| Compound | Symmetry | System | Theory | Volume [Å³ per atom] |
|---|---|---|---|---|
| BiSbN2Cl2 | Cmmm, orthorhombic | at 1.5 GPa | PET-OMat-S (machine-learned potential) | 19.9 |
| CuAu-type GaInP2 | - | +0.8% biaxial strain in the (001) plane | PBEsol | 22.8 |